First-principles data

| Compound | Symmetry | System | Functional | Remark | Formation energy per atom [eV per atom] |
|---|---|---|---|---|---|
| cubic TiAuCu2 intermetallic | Fm-3m | - | HSE06 hybrid DFT | doubtful: it includes the strain energy of another functional's geometry | -0.14 |
| rhombohedral CoPt2Ni4 intermetallic | R3m | - | DFT (PBEsol) | - | 0.04 |
| Sb4As2TeSe3 | Cm | - | MACE-MPA-0 (machine-learned potential) | doubtful: it includes the strain energy of another functional's geometry | -0.12 |
| tetragonal NiCu2Al intermetallic | I4/mmm | - | OFR2 | doubtful: it includes the strain energy of another functional's geometry | -0.26 |
| Ni3Fe2Cu3 | Cmmm | - | DFT (PBEsol) | - | 0.08 |
| monoclinic InSb3S6 | P2_1/m | nanosheet, 1 layer | r2SCAN+D3(BJ) | doubtful: it includes the strain energy of another functional's geometry | -0.33 |
| SrScAs | P4/nmm | - | PET-OMat-S (machine-learned potential) | - | -0.88 |
| orthorhombic Ti6W3Co2Ni intermetallic | Cmmm | - | r2SCAN meta-GGA | doubtful: a missing or small moment may come from starting with too little spin, or none | -0.15 |